Calculations on MgSnO2F2 [Pca21] with r2SCAN, harmonic yield an upper limit of the r2SCAN phonon spectrum of 766 cm^-1, a lowest phonon frequency at cell-doubling wave vectors from r2SCAN (negative values denote imaginary modes) of 55 cm^-1, a ratio of upper to lower edge energy of the lowest-energy phonon gap with the r2SCAN meta-GGA (taken as 1 if gapless) of 1, an RMS displacement of Sn along one axis at 0 K (r2SCAN) of 0.03 Å, a centroid of the Sn-projected phonon DOS calculated with r2SCAN of 217 cm^-1 and a mean force constant of Sn (r2SCAN) of 454 N/m.